Calculated properties

We ran HSE06 on the (110) cubic Cs2CrF6 surface (Fm-3m) (film thickness 6.3 Å) and found that its E_vac − E_VBM is 8.3 eV. When the (101) tetragonal BaGd2PdO5 surface (P4/mbm) (film thickness 8.7 Å) is calculated with HSE03, the E_vac − E_VBM is 4.8 eV.